Boltzmann equation in r2SCAN predicts that orthorhombic O₂₀Sn₇Ti₃ (space group Cmmm, #65) has a relative coherence contribution to the lattice thermal conductivity at 300 K (BTE, r2SCAN) of 5.13 %, a lattice thermal conductivity anisotropy ratio κ_max/κ_min at 300 K (BTE, r2SCAN) of 1.28, a smallest eigenvalue of the κ_L tensor at 300 K (r2SCAN-BTE) of 14.60 W m-1 K-1, a mean relative phonon linewidth at 300 K (BTE, r2SCAN) of 1.45 % and a κ_l,avg at T = 300 K (r²SCAN) of 16.3 W m-1 K-1.
Boltzmann equation in r2SCAN gives MgSnP2 (space group I-42d) a relative coherence contribution to the lattice thermal conductivity at 300 K (BTE, r2SCAN) of 0.66 %, a lattice thermal conductivity anisotropy ratio κ_max/κ_min at 300 K (BTE, r2SCAN) of 1.16, a smallest eigenvalue of the κ_L tensor at 300 K (r2SCAN-BTE) of 18.48 W m-1 K-1, a mean relative phonon linewidth at 300 K (BTE, r2SCAN) of 0.72 % and a κ_l,avg at T = 300 K (r²SCAN) of 19.5 W m-1 K-1.